Computed values

When a (110) superlattice composed of the perovskites SrZrO₃ and BaZrO₃ (repeat unit of 1 then 1 cation planes, zero applied stress, space group P42/nmc, axes a ≤ b of the pseudocubic cell) is calculated with PBEsol on r2SCAN+rVV10 geometries (remark: not checked against measurements), the mean Born dynamical charge of zirconium in the a direction is 6.03 e, the average Z*bb(Zr) is 6.03 e, the mean Zr Born charge Z* parallel to the c axis is 6.02 e, the mean Born dynamical charge of oxygen in the a direction is -2.89 e, the average Z*bb(O) is -2.89 e and the mean O Born charge Z* parallel to the c axis is -2.90 e.